First-principles data

Crystal & Space group & Method & Result \\
\hline
La$_{3}$Pt$_{5}$ & C2/m, monoclinic & r²SCAN & worst-axis ρ$_{0λ}$ 42.3 ×10⁻¹⁶ Ω m² \\
TiTe$_{2}$ & R-3m, rhombohedral & r2SCAN+rVV10 & worst-axis ρ$_{0λ}$ 211 ×10⁻¹⁶ Ω m² \\
Sr3Au3Al & C2/m & r²SCAN & worst-axis ρ$_{0λ}$ 49.8 ×10⁻¹⁶ Ω m² \\
ScRh$_{3}$ & I4/mmm, tetragonal & r²SCAN & worst-axis ρ$_{0λ}$ 21.3 ×10⁻¹⁶ Ω m² \\
ZnIn5Ga & C2/c & r²SCAN & worst-axis ρ$_{0λ}$ 12.5 ×10⁻¹⁶ Ω m² \\
SrRuPdAs$_{2}$ & I-4m2, tetragonal & r²SCAN & worst-axis ρ$_{0λ}$ 20.9 ×10⁻¹⁶ Ω m²; transport spin polarisation -3 % \\
CeOs2Si2 & I4/mmm & r²SCAN & worst-axis ρ$_{0λ}$ 19.0 ×10⁻¹⁶ Ω m²; transport spin polarisation -51 % \\
MnNiPdAu & I-4m2, tetragonal & r²SCAN & worst-axis ρ$_{0λ}$ 13.4 ×10⁻¹⁶ Ω m² \\
LiY2Si2 & P4/mbm & r²SCAN & worst-axis ρ$_{0λ}$ 30.6 ×10⁻¹⁶ Ω m²; transport spin polarisation 8 % \\
W$_{3}$IrB$_{3}$ & Cmcm, orthorhombic & r²SCAN & worst-axis ρ$_{0λ}$ 14.9 ×10⁻¹⁶ Ω m² \\
Zr5TaSb2 & I4/mcm & r²SCAN & worst-axis ρ$_{0λ}$ 43.0 ×10⁻¹⁶ Ω m² \\
Mg$_{4}$Pd & I4$_{1}$/a, tetragonal & r²SCAN & worst-axis ρ$_{0λ}$ 16.7 ×10⁻¹⁶ Ω m² \\
La$_{2}$RhGa$_{4}$Sn$_{2}$ & I4/mmm, tetragonal & r²SCAN & worst-axis ρ$_{0λ}$ 20.5 ×10⁻¹⁶ Ω m² \\
La$_{3}$CuN & P4/mbm, tetragonal & r2SCAN+rVV10 & worst-axis ρ$_{0λ}$ 26.9 ×10⁻¹⁶ Ω m² \\
BaSr$_{2}$Ca$_{6}$ & P4$_{2}$/mnm, tetragonal & r²SCAN & worst-axis ρ$_{0λ}$ 32.4 ×10⁻¹⁶ Ω m² \\
Ca$_{8}$RhBi$_{2}$ & C2/m, monoclinic & r²SCAN & worst-axis ρ$_{0λ}$ 92.4 ×10⁻¹⁶ Ω m²; transport spin polarisation 30 % \\
DyCoSn & Pnma, orthorhombic & r²SCAN & worst-axis ρ$_{0λ}$ 46.9 ×10⁻¹⁶ Ω m² \\
CaIrAl$_{6}$ & P4/mmm, tetragonal & r²SCAN & worst-axis ρ$_{0λ}$ 21.5 ×10⁻¹⁶ Ω m² \\
Au$_{5}$Al$_{2}$Sn$_{2}$ & P-1, triclinic & r²SCAN & worst-axis ρ$_{0λ}$ 18.1 ×10⁻¹⁶ Ω m² \\
Mn$_{2}$VGa & P4/mmm, tetragonal & r²SCAN & worst-axis ρ$_{0λ}$ 21.7 ×10⁻¹⁶ Ω m²; transport spin polarisation 91 % \\
Ba$_{2}$Pt$_{2}$Ga & C2/c, monoclinic & r²SCAN & worst-axis ρ$_{0λ}$ 93.2 ×10⁻¹⁶ Ω m² \\
ScHf$_{4}$N$_{5}$ & R-3m, rhombohedral & r²SCAN & worst-axis ρ$_{0λ}$ 11.3 ×10⁻¹⁶ Ω m² \\
PdAg$_{6}$Au$_{12}$ & R-3, rhombohedral & r²SCAN & worst-axis ρ$_{0λ}$ 11.6 ×10⁻¹⁶ Ω m² \\
Mg$_{3}$Pd$_{6}$Cu & P2$_{1}$/m, monoclinic & r²SCAN & worst-axis ρ$_{0λ}$ 28.8 ×10⁻¹⁶ Ω m² \\
Ba$_{4}$PdCu$_{3}$ & Pmm2, orthorhombic & r²SCAN & worst-axis ρ$_{0λ}$ 37.6 ×10⁻¹⁶ Ω m² \\
CaLaPd$_{8}$B$_{2}$ & P6/mmm, hexagonal & r²SCAN & worst-axis ρ$_{0λ}$ 43.0 ×10⁻¹⁶ Ω m² \\
TiNbMoPd & P4mm, tetragonal & r²SCAN & worst-axis ρ$_{0λ}$ 11.3 ×10⁻¹⁶ Ω m² \\
Sr$_{3}$GaTi$_{2}$O$_{9}$ & P-3m1, trigonal & r²SCAN & worst-axis ρ$_{0λ}$ 38.5 ×10⁻¹⁶ Ω m²; transport spin polarisation -94 % \\
Ca$_{2}$Pt$_{3}$CuGe$_{4}$ & P-4m2, tetragonal & r²SCAN & worst-axis ρ$_{0λ}$ 44.7 ×10⁻¹⁶ Ω m² \\
Dy$_{5}$Si$_{3}$C & P6$_{3}$/mcm, hexagonal & r²SCAN & worst-axis ρ$_{0λ}$ 59.7 ×10⁻¹⁶ Ω m² \\
Nb$_{2}$AuAl & I4/mmm, tetragonal & r²SCAN & worst-axis ρ$_{0λ}$ 15.4 ×10⁻¹⁶ Ω m² \\
Pd4PtCu5 & P4/mmm & r²SCAN & worst-axis ρ$_{0λ}$ 11.2 ×10⁻¹⁶ Ω m² \\